NbMn4P2(0 0 1) surface in P4_2/mnm, d_slab = 9.0 Å | DFT (PBEsol) | E_surf: 3.04 J/m2
Y6ZnSe5(0 1 0) surface in C2/m, d_slab = 18.2 Å | r2SCAN+SOC (remark: doubtful: it includes the strain energy of another functional's geometry) | E_surf: 0.92 J/m2
trigonal Li2ZrF6(10-10) surface, d_slab = 12.9 Å | DFT (PBEsol) | E_surf: 0.27 J/m2
In2Te3(10-11) surface in R-3c, d_slab = 12.2 Å | DFT (r2SCAN) | E_surf: 0.03 J/m2
HfNbTi2C4(0 1 0) surface in Cm, d_slab = 7.8 Å | DFT (PBEsol) | E_surf: 3.73 J/m2
BaMgCuAs2(1 0 0) surface in I-4m2, d_slab = 8.4 Å | DFT (r2SCAN) | E_surf: 0.77 J/m2
Cd4ZnTe5(1 0 0) surface in I-4, d_slab = 15.2 Å | DFT (r2SCAN) | E_surf: 0.52 J/m2
TiPdZnAl in F-43m, (110) surface, 6.5 Å film | DFT (r2SCAN) | E_surf: 1.49 J/m2
NaCl-type ThN(0 0 1) surface, d_slab = 12.8 Å | PET-OMat-S (machine-learned potential) | E_surf: 0.96 J/m2
Cs2ThI6(1 1 1) surface in Fm-3m, d_slab = 13.7 Å | PET-MAD-S 1.6 (machine-learned potential) | E_surf: 0.05 J/m2
Ti4MoCo3 in P4/mmm, (110) surface, 6.4 Å film | DFT (PBEsol) | E_surf: 2.30 J/m2
Co2Pt3Cu(1 0 1) surface in P4/mmm, d_slab = 10.4 Å | AM05 (remark: doubtful: it includes the strain energy of another functional's geometry) | E_surf: 2.45 J/m2
TmAu2 in I4/mmm, (001) surface, 4.5 Å film | DFT (r2SCAN) | E_surf: 0.97 J/m2
GaAl2PSb2 in Imm2, (100) surface, 8.4 Å film | r2SCAN+SOC (remark: doubtful: it includes the strain energy of another functional's geometry) | E_surf: 0.64 J/m2
NbRhNi(0 1 0) surface in Amm2, d_slab = 3.6 Å | HSEsol (remark: doubtful: it includes the strain energy of another functional's geometry) | E_surf: 2.76 J/m2
HfNi4P2 in P42/mnm, (001) surface, 8.8 Å film | MACE-MPA-0 (machine-learned potential) | E_surf: 1.97 J/m2
CdBiS2Cl(1 0 0) surface in C2/m, d_slab = 12.7 Å | DFT (r2SCAN) | E_surf: 0.41 J/m2
Co2PtNi3(0001) surface in R-3m, d_slab = 6.2 Å | EAM (force field) | E_surf: 2.31 J/m2
CsMgBr3(10-10) surface in P6_3/mmc, d_slab = 13.1 Å | hybrid DFT (HSE06) | E_surf: 0.08 J/m2
LaPtAuGa2(1 1 0) surface in P4/nmm, d_slab = 4.4 Å | hybrid DFT (HSE06) (remark: doubtful: it includes the strain energy of another functional's geometry) | E_surf: 1.08 J/m2
Mg2Cd3STe4 in R3m, (11-20) surface, 8.9 Å film | DFT-LDA (remark: doubtful: it includes the strain energy of another functional's geometry) | E_surf: 0.35 J/m2
VBiO3(1 0 0) surface in Pnma, d_slab = 11.2 Å | MS-B86bl (remark: doubtful: it includes the strain energy of another functional's geometry) | E_surf: 0.81 J/m2
SrPtIn4(1 1 0) surface in Cmcm, d_slab = 13.2 Å | BEEF-vdW (remark: doubtful: it includes the strain energy of another functional's geometry) | E_surf: 0.68 J/m2
Ti2MoC3(0 0 1) surface in Pnma, d_slab = 13.7 Å | HSEsol (remark: doubtful: it includes the strain energy of another functional's geometry) | E_surf: 3.71 J/m2